Calculated properties

Compound	Space group	System	Theory	Remark	Distance from Li to C (the 3 nearest C) [Å]	Stretching force constant between Li and C (the 3 nearest C) [eV/Å²]	Distance from Li to C (the 4th nearest C) [Å]	Stretching force constant between Li and C (the 4th nearest C) [eV/Å²]
4H-SiC	P63mc	Li on Si's site, 4H polytype, quasi-cubic (k) Si site, neutral, 3 unpaired electrons	HSE06 hybrid DFT	from a small supercell, whose images affect the defect strongly	2.06	3.1	2.12	2.3